Computed values

At the r2SCAN level, LuCu4 [I4/m] (at the lattice parameters of LuAg4) shows a DOS within ~0.2 eV of EF of 0.333 states/eV per atom, an elastic modulus C11 of 9.80 GPa, an elastic modulus C12 of 16.12 GPa, an elastic modulus C13 of 17.39 GPa, an elastic modulus C33 of 2.72 GPa and an elastic modulus C44 of 22.63 GPa.
According to PET-OMAD-S (machine-learned potential), Si3C2Ge [C222] (pressure: 6 GPa) has an atomic volume of 13 Å³/atom.
At the PBEsol level, Ti2SbBi [R-3m] (remark: without LO-TO splitting) shows a top zone-centre optical mode of 249 1/cm.
According to SCAN, MgV2B6 [P6/mmm] (remark: doubtful: it includes the strain energy of another functional's geometry) has a formation energy of -0.5 eV per atom.
According to MVS, KInTe [Cmcm] has an electron effective mass m* of 0.20 m0.
According to r2SCAN, MgAs2 [Cmce] (at the lattice parameters of MgP2) has a polycrystalline shear modulus in the Voigt-Reuss-Hill approximation of 51.22 GPa, a VRH Young's modulus of 132.5 GPa, a ν_VRH of 0.294, a polycrystalline longitudinal sound velocity of 5.826 km/s and a vt (polycrystal) of 3.149 km/s.
According to PET-MAD-S 1.6 (machine-learned potential), BeSnGe2As4 [I-42m] (remark: without LO-TO splitting) has a top zone-centre optical mode of 468 1/cm.
At the OFR2 level, IrCo3Ag3Cu [P-4m2] shows a calculated band gap of 0.0 eV.